Crystal  Symmetry  Functional  Result
C15b CaMgNi4  -  r²SCAN  unscreened Drude plasma energy 3.36 eV; lowest plasmon energy ħω_pl 8.77 eV; plasmonic quality factor −ε_1/ε_2 at 633 nm 0.55; α_s (opaque sample) 35 %; T_vis of a 10 nm film 30 %; average interband ε₂ between 800 and 2500 nm 49
LaMg8Ni4  I4/mmm  r²SCAN  unscreened Drude plasma energy 3.29 eV; smallest principal value of unscreened ħω_p 2.78 eV; lowest plasmon energy ħω_pl 12.05 eV; plasmonic quality factor −ε_1/ε_2 at 633 nm 0.20; α_s (opaque sample) 34 %; T_vis of a 10 nm film 23 %
ZnGa4  P-421c  r²SCAN  unscreened Drude plasma energy 8.18 eV; smallest principal value of unscreened ħω_p 6.02 eV; lowest plasmon energy ħω_pl 13.35 eV; plasmonic quality factor −ε_1/ε_2 at 633 nm 1.7; α_s (opaque sample) 13 %; T_vis of a 10 nm film 10 %
SrY4Zn5  P4/mmm  r²SCAN  unscreened Drude plasma energy 3.54 eV; smallest principal value of unscreened ħω_p 2.12 eV; lowest plasmon energy ħω_pl 12.30 eV; α_s (opaque sample) 45 %; T_vis of a 10 nm film 28 %; hyperbolic window width 0.00 eV
HfZr4Zn3  P4/mmm  r²SCAN  unscreened Drude plasma energy 3.06 eV; smallest principal value of unscreened ħω_p 1.37 eV; lowest plasmon energy ħω_pl 15.64 eV; α_s (opaque sample) 44 %; T_vis of a 10 nm film 21 %; hyperbolic window width 0.00 eV
CaNbIr  P4/nmm  r²SCAN  unscreened Drude plasma energy 3.97 eV; smallest principal value of unscreened ħω_p 1.92 eV; lowest plasmon energy ħω_pl 13.11 eV; α_s (opaque sample) 55 %; T_vis of a 10 nm film 35 %; hyperbolic window width 0.00 eV
CrNi  P4/mmm  r²SCAN  unscreened Drude plasma energy 4.16 eV; smallest principal value of unscreened ħω_p 3.72 eV; lowest plasmon energy ħω_pl 10.92 eV; α_s (opaque sample) 39 %; T_vis of a 10 nm film 10 %; hyperbolic window width 0.00 eV
SrPdPtGa2  P4/nmm  r²SCAN  unscreened Drude plasma energy 4.78 eV; smallest principal value of unscreened ħω_p 3.32 eV; lowest plasmon energy ħω_pl 11.88 eV; plasmonic quality factor −ε_1/ε_2 at 633 nm 0.75; α_s (opaque sample) 32 %; T_vis of a 10 nm film 35 %
La6Co2Ga  Immm  r²SCAN  unscreened Drude plasma energy 1.89 eV; smallest principal value of unscreened ħω_p 1.69 eV; lowest plasmon energy ħω_pl 10.68 eV; plasmonic quality factor −ε_1/ε_2 at 633 nm 0.22; α_s (opaque sample) 38 %; T_vis of a 10 nm film 20 %
Ba2In4Ga3Sn  P-4m2  r²SCAN  unscreened Drude plasma energy 4.73 eV; smallest principal value of unscreened ħω_p 2.13 eV; lowest plasmon energy ħω_pl 11.08 eV; plasmonic quality factor −ε_1/ε_2 at 633 nm 0.09; α_s (opaque sample) 37 %; T_vis of a 10 nm film 17 %
PtGa5  I4/mcm  r²SCAN  unscreened Drude plasma energy 4.57 eV; smallest principal value of unscreened ħω_p 2.90 eV; lowest plasmon energy ħω_pl 15.16 eV; α_s (opaque sample) 35 %; T_vis of a 10 nm film 10 %; hyperbolic window width 0.03 eV
Rb2SrInSb2  Ibam  r2SCAN+rVV10  unscreened Drude plasma energy 1.90 eV; smallest principal value of unscreened ħω_p 0.73 eV; lowest plasmon energy ħω_pl 0.79 eV; interband threshold energy E_ib 0.87 eV; width of the transparent window on the high-energy side of the plasmon 0.08 eV; α_s (opaque sample) 68 %
Y3Sc2Al3  Immm  r²SCAN  unscreened Drude plasma energy 2.98 eV; smallest principal value of unscreened ħω_p 2.24 eV; lowest plasmon energy ħω_pl 13.28 eV; α_s (opaque sample) 44 %; T_vis of a 10 nm film 19 %; hyperbolic window width 0.00 eV
LaAuZn2In  I-4m2  r²SCAN  unscreened Drude plasma energy 5.12 eV; smallest principal value of unscreened ħω_p 4.83 eV; lowest plasmon energy ħω_pl 11.83 eV; plasmonic quality factor −ε_1/ε_2 at 633 nm 0.24; α_s (opaque sample) 38 %; T_vis of a 10 nm film 31 %
Co2Pd3  R-3m  r²SCAN  unscreened Drude plasma energy 6.18 eV; smallest principal value of unscreened ħω_p 5.11 eV; lowest plasmon energy ħω_pl 8.25 eV; plasmonic quality factor −ε_1/ε_2 at 633 nm 0.84; α_s (opaque sample) 26 %; T_vis of a 10 nm film 22 %
La3Ag2Zn3  Cmcm  r²SCAN  unscreened Drude plasma energy 2.58 eV; smallest principal value of unscreened ħω_p 2.39 eV; lowest plasmon energy ħω_pl 11.65 eV; plasmonic quality factor −ε_1/ε_2 at 633 nm 0.74; α_s (opaque sample) 34 %; T_vis of a 10 nm film 33 %
Ca4ScPd5  P4/mmm  r²SCAN  unscreened Drude plasma energy 4.45 eV; smallest principal value of unscreened ħω_p 3.90 eV; lowest plasmon energy ħω_pl 9.92 eV; plasmonic quality factor −ε_1/ε_2 at 633 nm 1.2; α_s (opaque sample) 32 %; T_vis of a 10 nm film 49 %
Zr4AuC2Bi  P-6m2  r²SCAN  unscreened Drude plasma energy 3.68 eV; smallest principal value of unscreened ħω_p 2.59 eV; lowest plasmon energy ħω_pl 15.48 eV; plasmonic quality factor −ε_1/ε_2 at 633 nm 0.01; α_s (opaque sample) 43 %; T_vis of a 10 nm film 31 %
Co2Pt  I4/mmm  r²SCAN  unscreened Drude plasma energy 7.07 eV; smallest principal value of unscreened ħω_p 6.41 eV; plasmonic quality factor −ε_1/ε_2 at 633 nm 0.51; α_s (opaque sample) 28 %; T_vis of a 10 nm film 17 %; hyperbolic window width 0.00 eV
Ca6RhPd5  Cmmm  r²SCAN  unscreened Drude plasma energy 3.62 eV; smallest principal value of unscreened ħω_p 3.44 eV; lowest plasmon energy ħω_pl 9.84 eV; plasmonic quality factor −ε_1/ε_2 at 633 nm 1.3; α_s (opaque sample) 31 %; T_vis of a 10 nm film 46 %
CoNiRhPt  I-4m2  r²SCAN  unscreened Drude plasma energy 6.78 eV; plasmonic quality factor −ε_1/ε_2 at 633 nm 0.54; α_s (opaque sample) 28 %; T_vis of a 10 nm film 15 %; hyperbolic window width 0.00 eV; average interband ε₂ between 800 and 2500 nm 38
La2AuGa7  P-4m2  r²SCAN  unscreened Drude plasma energy 2.98 eV; smallest principal value of unscreened ħω_p 1.68 eV; lowest plasmon energy ħω_pl 13.32 eV; plasmonic quality factor −ε_1/ε_2 at 633 nm 0.13; α_s (opaque sample) 35 %; T_vis of a 10 nm film 16 %
Y4RuAl12  Im-3m  r²SCAN  unscreened Drude plasma energy 3.63 eV; lowest plasmon energy ħω_pl 15.16 eV; α_s (opaque sample) 41 %; T_vis of a 10 nm film 19 %; average interband ε₂ between 800 and 2500 nm 38
NbRuGa  P-62m  r²SCAN  unscreened Drude plasma energy 2.32 eV; smallest principal value of unscreened ħω_p 2.18 eV; lowest plasmon energy ħω_pl 20.36 eV; α_s (opaque sample) 43 %; T_vis of a 10 nm film 11 %; hyperbolic window width 0.00 eV